First-principles data

Q: What does DFT-r2SCAN give for the Ce-Pd-Sn compound CePdSn (space group Pnma)?
A: The K0 is 82 GPa.

Q: What does DFT-r2SCAN give for CuAl2S4 (space group Fd-3m) (remark: the magnetic order is undecided)?
A: The maximum local magnetic moment is 0.15 μB, the μ0M is 0.00 T, the Fermi-level spin polarization magnitude is 0.00 % and the energy by which FM order is favored over the best competing order is -1 meV per magnetic atom.